Calculated properties

When the gas-phase abstraction SiH(N(CH3)2)3 + F → Si(N(CH3)2)3 + HF is calculated with r2SCAN-D4 on a saddle from the learned potential OrbMol-v2 (remark: not checked against measurements; DFT didn't confirm this saddle), the TS electronic energy relative to isolated reactants (doublet surface) is -7.9 kJ/mol.

When the gas-phase ligand-exchange reaction Ru(CH3)2Cl2 + Al(CH3)3 → Ru(CH3)3Cl + Al(CH3)2Cl is calculated with PBE0-D3(BJ) on a saddle from the learned potential OrbMol-v2 (remark: not checked against measurements; DFT didn't confirm this saddle), the singlet transition-state energy without ZPE relative to the free reactants is -41.4 kJ/mol.

We ran PBE0-D3(BJ) on a saddle from the learned potential OrbMol-v2 on the gas-phase reaction RuHF4 + H2 → RuH2F3 + HF (remark: not checked against measurements; DFT didn't confirm this saddle) and found that its transition-state electronic energy relative to the separated reactants (quartet path, step 2 of 2) is 127.8 kJ/mol.